Computed values

| Crystal | Space group | Theory | Remark | Calculated band gap [eV] | expt. |
|---|---|---|---|---|---|
| Cs2Li2P2Se6 | C2/m, #12 | HSE06 | - | 2.47 | - |
| Y7Al24TiO48 | C2 | HSE06 | - | 3.53 | - |
| zircon-type lutetium vanadate | - | HSE06 | - | 4.49 | band gap 3.8 eV (single crystal) |
| Ho2V2O7 | Fd-3m, #227 | r2SCAN+rVV10 | 4f levels left out | 0.00 | - |
| CuGePS | Pca21, #29 | HSE06 | - | 1.38 | - |
| Sc7In3N2 | I4/mmm, #139 | HSE06 | - | 0.00 | - |
| MgCd3Se4 | P-43m, #215 | r²SCAN | - | 1.57 | - |
| NaZr3N4 | Cmmm | r²SCAN | - | 0.00 | - |
| ZrSnO4 | Cmmm, #65 | DD-r2SCANH with spin-orbit coupling | - | 4.90 | - |
| Sr7Pa4HfF44 | P1 | HSE06 | - | 3.93 | - |
| Sc15In16VS48 | P1 | HSE06+D3 | - | 2.01 | - |
| YZr2Ga | P4/mmm, #123 | r2SCAN+rVV10 | - | 0.00 | - |
| In5As3Se3 | Cm, #8 | HSE06 | - | 1.07 | - |
| BaNb4O11 | P6322, #182 | HSE06 | - | 4.19 | - |
| KBa7W8O32 | P1 | B3LYP | - | 2.01 | - |
| Sc23ReSe24S24 | P1 | HSE06 | - | 1.39 | - |
| SrGaSnH | P3m1 | HSE06 | - | 0.90 | - |
| Y6Bi17VO36 | P1, #1 | r²SCAN | - | 1.05 | - |
| PdRu11O48 | C2, #5 | r2SCAN+rVV10 | - | 1.06 | - |
| CaTi2O4 | Cmcm | PBEsol | - | 0.00 | - |
| TlCuHfSe3 | Cmcm, #63 | HSE06 | - | 1.25 | - |
| Sr3Sn2O7 | I4/mmm, #139 | r²SCAN | - | 2.96 | - |
| Rb2HfSi3O9 | P63/m | HSE06 | - | 6.75 | - |
| Ti9SnO20 | C2/m, #12 | HSE06 | - | 3.44 | - |